Simulation summary

Task: estimate the rev-vdW-DF2 result for the band of the Si-O stretch of OH bonded to Hf and Si (one mode per cell) at the reacting site after the step Ge-O-H* + Hf(NMe2)4 → Ge-O-Hf(NMe2)3* + HNMe2 (earlier: GeCl4 binds at O-H and loses Cl as HCl, then H2O replaces the grafted group's Cl with OH, releasing HCl (three times)) on α-cristobalite SiO2(101) with 4.9 single silanols per nm² (1.6 nm² cell) (remark: the product may have lower forms).
Answer: average length of the bonds undergoing the stretching vibration 1.665 angstrom